DFT results

hybrid DFT (HSE06) predicts that In_Ga at the ErAs(001)/GaAs(001) interface with As termination (1.56 × 10¹⁴ atoms per square centimeter) (remark: an idealized interface; the same calculation in r2SCAN failed its lab check on Si and Ge) has a ΔE (substituting for Ga in bulk GaAs, relative to the main interface site) of 0.20 eV, a site energy w.r.t. the main interface site (substituting for Ga, 4th GaAs atomic layer) of 0.00 eV and a relative energy (Ga site in the 2nd atomic layer of GaAs vs. main interface site) of 0.08 eV.
hybrid DFT (HSE06) predicts that As-doped TiSi(111)/Si(001) interface (As on Si site) (1.12 × 10¹⁴ atoms per square centimeter) (remark: an idealized interface; the same calculation in r2SCAN failed its lab check) has a substitutional impurity energy in the bulk of the silicon, referenced to the principal interfacial site of 0.95 eV, a solute energy relative to the main interface site (Si site, third atomic layer on the Si side) of 0.35 eV, a relative energy (Si site in the 2nd atomic layer of TiSi vs. main interface site) of 0.00 eV and a ΔE (substituting for Si in bulk TiSi, relative to the main interface site) of 0.63 eV.
DFT (r2SCAN) gives C in place of Si at the interface of C54-TiSi2(311) on Si(111) (1.3×10¹⁴ per cm²) (remark: another sort of site lies lower; the contact is strongly strained; a lone dopant may differ; an idealized interface; this method failed its lab check) an interstitial impurity energy in bulk C54-TiSi$_{2}$ relative to the main interface site of 0.82 eV.
DFT (r2SCAN) gives C49-TiSi$_{2}$(010) contact on Si$_{0.5}$Ge$_{0.5}$(001) with Te at the Ge or Si site of the interface (1.62 × 10¹⁴ atoms per square centimeter) (remark: a lone dopant may differ; an idealized interface; this method failed its lab check) a substitutional impurity energy on the Si site in bulk C49-TiSi$_{2}$, relative to the main interface site of 3.20 eV.